Simulation summary

When tetragonal Mn4KAs3 (P4/mmm, #123) is calculated with r2SCAN meta-GGA, the V/N is 22.0 Å³/atom.
We ran r2SCAN+rVV10 on tetragonal MoCoNiS4 (P4122, #91) and found that its V/N is 15.4 Å³/atom.
When cubic CdCuSbSe3 (P213, #198) is calculated with r2SCAN+rVV10, the V/N is 27.9 Å³/atom.
When hexagonal Ti3H2Se3 (P-62m, #189) is calculated with r2SCAN meta-GGA, the V/N is 13.4 Å³/atom.
We ran r2SCAN+U on tetragonal NiSr3O4 (I4/mmm, #139) and found that its V/N is 15.2 Å³/atom.
When Co3NiSn2 (P21/m) is calculated with r2SCAN meta-GGA, the V/N is 13.9 Å³/atom.
We ran r2SCAN+rVV10 on Sc3AsO6 (Pbca) and found that its V/N is 12.3 Å³/atom.
We ran r2SCAN meta-GGA on hexagonal NbScN2 (P63/mmc, #194) (ISPIN = 1) and found that its V/N is 10.8 Å³/atom.
We ran r2SCAN+rVV10 on hexagonal Be2ZnSe3 (P61, #169) and found that its V/N is 18.7 Å³/atom.
We ran r2SCAN+U on tetragonal manganese(II) orthogermanate (I-4, #82) and found that its V/N is 14.3 Å³/atom.
We ran r2SCAN meta-GGA on monoclinic ScGe3N5 (P21/m, #11) and found that its V/N is 12.3 Å³/atom.
We ran r2SCAN+U on monoclinic WNbO4 (P2/c, #13) and found that its V/N is 11.8 Å³/atom.
When triclinic ZnCoB (P-1, #2) is calculated with r2SCAN meta-GGA, the V/N is 10.1 Å³/atom.
When orthorhombic Zn2Co3Fe3 (Amm2, #38) is calculated with r2SCAN meta-GGA, the V/N is 11.8 Å³/atom.
When Cs5Ni2Fe3O10 (C2) is calculated with r2SCAN+U, the V/N is 18.2 Å³/atom.
We ran r2SCAN meta-GGA on orthorhombic PdLa2SiO6 (Pmma, #51) and found that its V/N is 13.3 Å³/atom.